Calculated properties

With r2SCAN with HSE06 band edges, we obtain for a Ge-for-Ta substitution ($\mathrm{Ge_{Ta}}$) in B-tantalum pentoxide (remark: a charge may not be stable; such peaks were too low in GaN; this method missed its lab check on levels) a photoluminescence peak energy for radiative recombination of a conduction-band electron with the defect in charge state 0 of 2.96 eV.
Calculations on a S-for-O substitution ($\mathrm{S_{O}}$) in monoclinic hafnium oxide (Wyckoff position 4e, coordinated by 3 Hf and 1 O at an average distance of 2.19 Å) with r2SCAN with HSE06 band edges (remark: such peaks were too low in GaN) yield a photoluminescence peak energy for radiative recombination of a conduction-band electron with the defect in charge state +2 of 1.21 eV.